First-principles data

Compound	Space group	Case	Method	Result
As2 Ba1 Li4(0001) surface	R-3m	-	r2SCAN+rVV10	E_surf 0.6 J m⁻²
ZrPd2	I4/mmm	(112) surface	DFT (r2SCAN)	workfunction 3.9 eV